Calculated properties

## monoclinic HfO2 [P21/c], La on Hf's site next to interstitial H, net spin 0 μB at charge 0 and 1 μB at charge -1
r2SCAN results
remark: one charge is never the lowest (negative U); one charge would lose its carrier to a band; from an extrapolated curve; such values missed their lab check
relaxation energy (charge -1, from the geometry of charge 0): 0.64 eV
Huang Rhys factor (charge -1, from the geometry of charge 0): 18